Simulation summary

Zr3WRe5 (10-11) surface [#166]
functional: DFT-r2SCAN
surface energy γ: 2.91 J/m²

Tc3CO [P-3m1], (0001) surface
functional: DFT-r2SCAN
surface energy γ: 0.04 J/m²

ZnBeScAlO5 [Pbam], (001) surface
functional: DFT-r2SCAN
surface energy γ: 1.38 J/m²

Co3Ni2BeGe3 [P3m1], (01-12) surface
functional: DFT-r2SCAN
surface energy γ: 1.08 J/m²

Pt6Cu5As (1 2 3) surface [#71]
functional: DFT-r2SCAN
surface energy γ: 1.49 J/m²

Mn4OsPd27 (2 1 0) surface [#221]
functional: DFT-r2SCAN
surface energy γ: 1.90 J/m²

RuSO4 (0 0 1) surface [#63]
functional: DFT-r2SCAN
remark: may be polar
surface energy γ: 0.51 J/m²

Sc2Hf2TaSi3 (0 1 1) surface [#63]
functional: DFT-PBEsol
surface energy γ: 1.84 J/m²

Pt2CoGa [I4/mmm], (110) surface
functional: DFT-r2SCAN
surface energy γ: 1.81 J/m²

Hf3Zr3O10Se2 (0 1 0) surface [#14]
functional: r2SCAN+rVV10
surface energy γ: 1.92 J/m²

LiCuAl (1 2 1) surface [#74]
functional: DFT-r2SCAN
surface energy γ: 1.18 J/m²

Ca5Au2Tl4 (1 1 1) surface [#55]
functional: DFT-r2SCAN
surface energy γ: 0.77 J/m²

LiVO3·H2O [P21/m], (10-1) surface
functional: r2SCAN+rVV10
surface energy γ: 0.52 J/m²

Zn6Ga2O9 [P-31m], (2-1-11) surface
functional: DFT-r2SCAN
surface energy γ: 1.06 J/m²

Na3LiMg2Zn2F12 [I41/acd], (110) surface
functional: DFT-r2SCAN
surface energy γ: 0.79 J/m²

K3NaSn2S6 [C2/m], (010) surface
functional: r2SCAN+rVV10
surface energy γ: 0.42 J/m²

IrTa7Nb7ReO40 (0 1 0) surface [#1]
functional: DFT-r2SCAN
surface energy γ: 0.81 J/m²

Ba2Zr3Ir7Pt2Al5 [P4mm], (001) surface
functional: DFT-r2SCAN
surface energy γ: 0.35 J/m²

Sc18Sn4N17 (0001) surface [#164]
functional: r2SCAN+rVV10
surface energy γ: 0.59 J/m²

FeCoSi2 (2 1 0) surface [#4]
functional: DFT-r2SCAN
surface energy γ: 2.20 J/m²

Ti3VCo2O [Fd-3m], (111) surface
functional: DFT-PBEsol
surface energy γ: 2.50 J/m²

Ta2FeOsAl2 (2 0 -1) surface [#11]
functional: DFT-r2SCAN
surface energy γ: 2.60 J/m²

CsRbPtGe2 [P-1], (011) surface
functional: r2SCAN+rVV10
surface energy γ: 0.43 J/m²

LaLuO3 (0 2 1) surface [#62]
functional: DFT-r2SCAN
surface energy γ: 1.39 J/m²

YPtAu2 (1 0 2) surface [#59]
functional: DFT-r2SCAN
surface energy γ: 1.20 J/m²

YB3O6 [Cccm], (010) surface
functional: r2SCAN+rVV10
surface energy γ: 0.40 J/m²

TlBa2Ga3Te2Se6 (0 1 0) surface [#10]
functional: DFT-r2SCAN
surface energy γ: 0.37 J/m²

Fe2Co3Si [P-3m1], (0001) surface
functional: DFT-r2SCAN
surface energy γ: 2.63 J/m²

Rb6Cu3MnTa2Se4S8 [Fddd], (013) surface
functional: DFT-r2SCAN
surface energy γ: 0.21 J/m²

KBa2VO5 (1 0 0) surface [#140]
functional: DFT-r2SCAN
surface energy γ: 0.55 J/m²

CuBe4AlO6 [R-3m], (11-20) surface
functional: r2SCAN+U
surface energy γ: 1.54 J/m²

MnCoSi2 (1 0 2) surface [#4]
functional: DFT-r2SCAN
surface energy γ: 1.82 J/m²